Calculated properties

adsorbate-free Rh(111), O atom (in CO; bonded to C; O-C 1.18 Å) of reacted Cr(CO)6 (split into C4CrO4 (on Rh) and 2 × CO (on Rh)), areal coverage of 1.01 per square nanometer by r2SCAN+rVV10 (remark: other products may be lower) => vertical distance above the highest heavy atom of the adsorbate-free surface 2.6 angstrom